Crystal  System  Theory  Remark  Result
hydroxylated monoclinic ZrO2(-111), with 4.5 bridging OH per nm²  reaction O-H* + HfCp(NMe2)3 → O-Hf(C5H5)(NMe2)2* + HNMe2 (HfCp(NMe2)3 = (cyclopentadienyl)tris(dimethylamido)hafnium), 1.33 nm² cell  HSE06-D3(BJ)//r2SCAN+rVV10  r2SCAN+rVV10 missed its lab check on barriers; a lower, reacted state exists; includes a rearrangement of the surface  Ea from the adsorbed state 0.09 eV
V-doped 2H-MoS2 (P63/mmc) with 4.17% of Mo sites substituted (7.7×10²⁰ cm⁻³)  bulk layered crystal, periodic array of neutral dopants, at the undoped r2SCAN+rVV10 lattice, no spin-orbit coupling  LAK on r2SCAN+rVV10 geometries  not checked against measurements  energy of the conduction valley at K relative to the band edge (undoped host) 0.039 eV; change on doping in the energy of the conduction valley at K relative to the band edge -0.019 eV
beta-silicon nitride  tantalum substituting for silicon (TaSi), net spin 1 μB at charge 0 and 0 μB at charge -1  HISS  the spin is unsure; a lower electronic state was found; such values missed their lab check  vertical emission energy for radiative electron capture at charge state 0 0.64 eV; vertical excitation energy from the defect level to the CBM, initial charge state -1 2.91 eV; vertical PL energy, valence band hole captured by the defect at q = -1 3.72 eV; E_opt (vertical), hole photoionization to the valence band from charge 0 5.98 eV
pristine (100) surface of TiN  reaction MoOCl4 → MoOCl3* + Cl* at a full inhibitor layer of butanethiol (bound by BuSH → C4H9S* + ½ H2; 5.6 per nm²), 1.78 nm² cell, gas at 10 Pa  transition-state theory on optB88-vdW//r2SCAN+rVV10  not checked against measurements; from a constrained structure, not a true saddle; its electronic state is in doubt; the adsorbed precursor is ionized, so this holds only at about one per cell; the inhibitors move aside, over an unknown barrier; the reference layer relaxed to a lower form; with estimated vibrations  lg(k/s⁻¹) for the reaction starting from the adsorbed state, 400 °C -8.6
bare Si(100), with buckled dimers (p(2×2))  Cl atom (bonded to Al, and to Si of the surface; one of 2 alike) of intact adsorbed AlMeCl2, coverage 0.85 per nm²  HSE06 ΔSCF on r2SCAN+rVV10 geometries  its lab check passed, but had no case like this; at best metastable, as a reacted form is lower  Cl 2p3/2 XPS binding energy referred to the vacuum level of the surface before adsorption and calibrated to a single measured peak 204.81 eV
6-atom Mg cluster on the W(110) surface  lowest form found, unreacted with the surface  DFT (PBEsol)  the same calculation in r2SCAN+rVV10 missed its lab check; a larger cell may hold a lower, longer shape  energy gain per atom on clustering of isolated adatoms (positive if clustering is favorable) 0.10 eV; energy cost of splitting off one atom as an isolated adatom 0.19 eV; E/atom above the bulk metal -0.66 eV; average binding energy per atom of the supported cluster, free-atom reference (positive = bound) 2.38 eV; energy to split into supported clusters of 4 and 2 atoms 0.33 eV; energy to split into supported clusters of 3 and 3 atoms 0.34 eV
amorphous Al2O3 with 7.2 OH per nm²  S atom (bonded to O and Al of the surface; accepting an H bond from O) of reacted atomic S (turned into HOS (with OH from the slab, on Al)), coverage 0.90 per nm²  r2SCAN ΔSCF on r2SCAN+rVV10 geometries  not checked against measurements; one small patch, and a learned potential made the glass; the surface is metastable, as it has a lower form; other products may be lower  S 2p3/2 CLS in the initial-state approximation, relative to S bonded to 2 H in an isolated H2S molecule 0.05 eV
Si–Si backbond rupture by OH⁻ in an aqueous medium at a Si(100) site modeled as SiH2-Si on an edge of a Si10 cage with H termination  3 further explicit waters, etchant at 1 mol/L, associative path  LC-ωPBE-D3(BJ)/SMD//B3LYP-D4  this method missed its lab check  Gibbs energy change ΔG for forming the prereaction complex from the separated reactants at 25 °C 30.1 kJ mol⁻¹; Gibbs free energy of the first transition state (Si-O bond formation) relative to the separated reactants at 25 °C 58.0 kJ mol⁻¹; ΔG for forming the first intermediate, an adduct, from the separate reactants at 25 °C 44.5 kJ mol⁻¹; ΔG‡ of TS2 (Si–Si scission, 25 °C) measured from the separated reactants 67.5 kJ mol⁻¹; ΔG of the second intermediate vs. separated reactants (bond broken, new group bound to the center, 25 °C) 44.8 kJ mol⁻¹; G(TS3, H transfer) − G(isolated reactants) at 25 °C 50.6 kJ mol⁻¹